Computed values

Neutral antisite Ni on the Mo sublattice (Ni_Mo) in MoNi2Si2 [P4/mbm, #127] (relative to the pure elements, supercell of 30 atoms) was studied in DFT (PBEsol), where its formation energy E_f equals 0.53 eV.
Within HSE06 hybrid DFT, CoCu3Al5 [I-4m2, #119] is found to have a mean density of states in a window of roughly ±0.2 eV centred on EF of 0.292 states/eV per atom, a spin polarization near EF of -6.64 % and a maximum site-projected spin moment of 1.927 Bohr magnetons.
Neutral antisite Se on the S sublattice (Se_S) (site 1 of 4) in Hf2PtS4Se2 [P3m1, #156] (36-atom simulation cell) was studied in r2SCAN+D3(BJ), where its mean radial displacement of the defect's first coordination shell (positive outward) equals 0.028 Å and its maximum host-atom displacement equals 0.032 Å.
InAu2SnBi (010) [C2/m, #12] (film thickness 8.9 Å) was studied in SOGGA (remark: doubtful: it includes the strain energy of another functional's geometry), where its surface energy per unit area equals 0.64 J m⁻².
Au substituting for Ag in Zr4Ag [I4/mmm] (1 in 5) was studied in r2SCAN meta-GGA, where its substitution energy equals -1.10 eV.
Within HSE12s, Rh2NiZn3 (10-10) [P-3m1, #164] (film thickness 10.8 Å) (remark: doubtful: it includes the strain energy of another functional's geometry) is found to have a surface energy per unit area of 2.02 J m⁻².
Within r2SCAN+D3(BJ), an ultrathin sheet of AlSCl [P3m1, #156] (3 monolayers) is found to have a cleavage energy of 0.37 J m⁻².
Within HISS, a (11-20) film of MgHgI2 (about 8 Å thick (on the ordered crystal's own axes)) is found to have an E_vac − E_CBM of 2.92 eV.
Within HSE06 hybrid DFT, a neutral Mo vacancy (V_Mo) (site 4 of 5) in WMo5C3 [Cm, #8] (relative to the pure elements, supercell of 36 atoms) (remark: doubtful: it includes the strain energy of another functional's geometry) is found to have a formation energy E_f of 2.65 eV.
Cu2GeS2Te (100) [Imm2, #44] (film thickness 7.8 Å) was studied in HSEsol, where its computed direct band gap equals 1.144 eV.
Within DFT (PBEsol), calcium iridate (110) [Cmcm, #63] (film thickness 9.0 Å) (remark: doubtful) is found to have a net spin moment of 0.00 Bohr magnetons per atom.
Within HSE06 hybrid DFT, a film with its surfaces parallel to the (001) planes of HfTi2VO8 (≈10-Å-thick layer, indices in the ordered crystal's lattice basis) is found to have a net spin moment of 0.08 Bohr magnetons per atom.